At the r²SCAN+rVV10 level, a Va_Sc× center (next to 3 C) in Sc8C3N (R-3m) (supercell of 24 atoms) shows a density of states within about 0.4 eV of the Fermi level of 0.634 states/eV per atom.

At the HSE06 level, Ga4AlN2AsP2 (Pm) (remark: doubtful: it includes the strain energy of another functional's geometry) shows an energy of formation of -0.30 eV per atom.

At the r²SCAN+SOC level, Au3Ag2(110) (I4/mmm) (4.0 Å thin film) (remark: doubtful) shows a work function of 4.99 eV.

According to LDA, HfRe2S3Se2Te (Cm) (remark: doubtful: it includes the strain energy of another functional's geometry) has an energy of mixing from Hf3S3Se2Te and Re3S3Se2Te in the Cm structure of -130.2 meV/atom.